We ran rigid-ion Morse (force field) on MgZnO2 [P-6m2] (-1.5% biaxial strain in the (10-10) plane) and found that its E_strain is 2.490 meV/atom and its ⟨σ_∥⟩ (tension positive) is -2.470 GPa.
When defect chalcopyrite mercury gallium selenide [I-4] is calculated with WC, the cell volume per atom is 25.5 Å^3/atom.
We ran GGA-PBE on K2Ag2SeTe [P4mm] (+2.4% uniaxial strain along [001]) and found that its lowest zone-center optical phonon frequency (negative if imaginary) is 12.99 cm⁻¹.
When Au3Cu3Sn2 [Amm2] (+4.5% uniaxial strain along [100]) is calculated with PET-OMat-S (machine-learned potential), the E_strain is 3.883 meV/atom and the uniaxial stress (+ tensile, − compressive) is 1.569 GPa.